Simulation summary

| crystal | system | functional | remark | result |
|---|---|---|---|---|
| B2 RhAl | - | DFT (PBEsol) | not checked against measurements | squared Drude plasma energy 24.2 eV² |
| reaction Si(CH3)(N(C(CH3)(NCH3))(CH3))* → Me-amd* + SiCH3* on Cu(111) | Me-amd: N,N'-dimethylacetamidinate | optB88-vdW//rev-vdW-DF2 | not checked against measurements | reaction energy for separately adsorbed reactants and products 0.32 eV |